Simulation summary

Cu4AuPd2 (Cmcm)
functional: EAM (force field)
remark: doubtful: it relaxed to a cell whose proportions differ from the given one's by over 8%
K_0: 142 GPa

AgCd2GaO4 (I-42m), (100) surface, 5.1 Å film
functional: DFT (LDA)
VBM depth below vacuum: 6.55 eV